Calculated properties

gaseous SiHMeCl2⁻, doublet, anion of: dichloro(methyl)silane by ωB97X-D3(BJ) (remark: the ion is at best metastable) -> Si(center)–H(ligand) distance 1.492 angstrom, interatomic distance d(Si-C) 1.895 angstrom, Si(center)–Cl(ligand) distance 2.313 angstrom, C–Si–Cl interatomic angle 96 °, C–Si–H interatomic angle 109 °, θ_Cl-Si-Cl 162 °
MoO(OH)Br<sub>2</sub>* dissociation to MoO<sub>2</sub>Br<sub>2</sub>* + H* at the (111) surface of molybdenum by r2SCAN+rVV10//rev-vdW-DF2 (remark: the same calculation in rev-vdW-DF2 missed its lab check; only an estimate, as no saddle converged) -> activation energy from the adsorbed reactant 0.66 eV